DFT results

Q: What does GGA-PBEsol give for a V_Ti× center in Pt₉Ti₂Ge (P4/mmm, No. 123) (relative to the pure elements, supercell of 24 atoms)?
A: The formation energy is 3.70 eV.

Task: estimate the HSE06 hybrid DFT result for a Ca_Sr× center in CaSr₂SbBr₃ (P4/mmm, No. 123) (relative to the pure elements, supercell of 28 atoms) (remark: doubtful: it includes the strain energy of another functional's geometry).
Answer: formation energy 0.21 eV